DFT results

ωB97M-V//ωB97X-D3(BJ) run on gas-phase dissociative ionization e⁻ + GeCl3(OtBu) → GeCl3⁺ + OtBu + 2 e⁻ (remark: not checked against measurements) finished: thermodynamic energy threshold E_thr at 0 K = 12.16 eV
PBE0-D3(BJ)//ωB97X-D3(BJ) run on gas-phase reaction e + POBr3 → PBr3 + O⁺ + 2e (remark: not checked against measurements) finished: thermodynamic energy threshold E_thr at 0 K = 18.83 eV
PBE0-D3(BJ)//ωB97X-D3(BJ) run on gas-phase dissociative ionization e⁻ + SiCl2(thf) → SiCl(thf)⁺ + Cl + 2 e⁻, thf: tetrahydrofuran (remark: not checked against measurements) finished: thermodynamic energy threshold E_thr at 0 K = 10.08 eV
B2GP-PLYP-D3(BJ)//ωB97X-D3(BJ) run on the gas-phase dissociative ionization e⁻ + MoCl2(NCMe) → MoCl(NCMe)⁺ + Cl + 2 e⁻, NCMe: acetonitrile (remark: not checked against measurements) finished: thermodynamic energy threshold E_thr at 0 K = 11.10 eV
r2SCAN-D4//ωB97X-D3(BJ) run on gas-phase dissociative electron attachment e⁻ + SiMe2(OSiMe3)2 → (CH3)3SiOSi(CH3)2OSi(CH2)(CH3)2 + H⁻, parent molecule: octamethyltrisiloxane (remark: not checked against measurements) finished: thermodynamic energy threshold E_thr at 0 K = 3.42 eV
B2GP-PLYP-D3(BJ)//ωB97X-D3(BJ) run on gas-phase dissociative electron attachment e⁻ + IrMeCl2 → IrMeCl⁻ (rearranged) + Cl (remark: not checked against measurements; a ground state's spin is unsure) finished: thermodynamic energy threshold E_thr at 0 K = 0.91 eV
ωB97M-V//ωB97X-D3(BJ) run on gas-phase dissociative electron attachment e⁻ + i-C3F7I → i-C3F7⁻ + I, parent molecule: heptafluoro-2-iodopropane (remark: not checked against measurements) finished: thermodynamic energy threshold E_thr at 0 K = -0.50 eV
B2GP-PLYP-D3(BJ)//ωB97X-D3(BJ) run on the gas-phase dissociative ionization e⁻ + CuF → Cu⁺ + F + 2 e⁻ (remark: not checked against measurements) finished: thermodynamic energy threshold E_thr at 0 K = 11.95 eV
B2GP-PLYP-D3(BJ)//ωB97X-D3(BJ) run on the gas-phase dissociative electron attachment e⁻ + InMe3(OH2) → InMe3⁻ + H2O (remark: not checked against measurements) finished: thermodynamic energy threshold E_thr at 0 K = 0.18 eV
ωB97M-V//ωB97X-D3(BJ) run on gas-phase dissociative electron attachment e⁻ + W(O)Me2 → W(O)Me⁻ + CH3 (remark: not checked against measurements; a ground state's spin is unsure) finished: thermodynamic energy threshold E_thr at 0 K = 1.92 eV
ωB97M-V//ωB97X-D3(BJ) run on gas-phase dissociative ionization e⁻ + BEt → B⁺ + C2H5 + 2 e⁻ (remark: not checked against measurements) finished: thermodynamic energy threshold E_thr at 0 K = 12.08 eV
ωB97M-V//ωB97X-D3(BJ) run on gas-phase dissociative electron attachment e⁻ + HfMeCl2 → HfMeCl + Cl⁻ (remark: not checked against measurements) finished: thermodynamic energy threshold E_thr at 0 K = 1.63 eV
PBE0-D3(BJ)//ωB97X-D3(BJ) run on gas-phase ion-pair formation e⁻ + Si(NMe2) → Si⁺ + NMe2⁻ + e⁻ (remark: not checked against measurements) finished: thermodynamic energy threshold E_thr at 0 K = 11.66 eV
r2SCAN-D4//ωB97X-D3(BJ) run on the gas-phase dissociative ionization e⁻ + InH3(NHMe2) → InH3⁺ (as loosely held pieces) + HNMe2 + 2 e⁻ (remark: not checked against measurements) finished: thermodynamic energy threshold E_thr at 0 K = 10.42 eV
r2SCAN-D4//ωB97X-D3(BJ) run on gas-phase dissociative ionization e⁻ + HfCp2Cl2 → HfCp2Cl⁺ + Cl + 2 e⁻ (remark: not checked against measurements) finished: thermodynamic energy threshold E_thr at 0 K = 10.60 eV
r2SCAN-D4//ωB97X-D3(BJ) run on the gas-phase dissociative ionization e⁻ + P(OH)2 → P(OH)⁺ + OH + 2 e⁻ (remark: not checked against measurements) finished: thermodynamic energy threshold E_thr at 0 K = 12.56 eV